DFT results

According to DFT-r2SCAN, ScCo5P2 (space group Immm) has a Sc 3d PDOS per atom integrated over occupied states of 2.0, a centre of gravity of the occupied Sc 3d states with respect to the Fermi energy of -2.51 eV, a Co 3d PDOS per atom integrated over occupied states of 7.9, a centre of gravity of the occupied Co 3d states with respect to the Fermi energy of -2.28 eV, a P 3p PDOS per atom integrated over occupied states of 3.8 and a centre of gravity of the occupied P 3p states with respect to the Fermi energy of -5.58 eV. According to DFT-r2SCAN, Fe4NiPt5 (space group P4/mmm) has an intensity reflection coefficient at 450 nm of 62 %, an intensity reflection coefficient at 550 nm of 62 %, an intensity reflection coefficient at 633 nm of 59 % and an intensity reflection coefficient at 650 nm of 58 %.